| compound | space group | system | functional | result |
|---|---|---|---|---|
| trigonal TaVCN | P3m1 | on the lattice of TaNbCN | DFT (PBEsol) | DOS within ~0.2 eV of E_F 0.871 states/eV per atom; average Fermi velocity 2.353 10⁵ m/s; spin polarization near E_F -1.89 %; largest atomic spin magnetic moment 0.604 μB; ħω_p (directional average) 3.615 eV; free-carrier plasma energy in the ab plane 3.068 eV |
| hexagonal TiNb2N3 | P-6m2 | on the lattice of TiW2N3 | DFT (PBEsol) | DOS within ~0.2 eV of E_F 0.373 states/eV per atom; ħω_p (directional average) 2.852 eV; free-carrier plasma energy in the ab plane 3.340 eV; unscreened plasma frequency along c 1.448 eV; directionally averaged resistivity–mean free path product 19.70 10⁻¹⁶ Ω m²; basal-plane ρλ 14.16 10⁻¹⁶ Ω m² |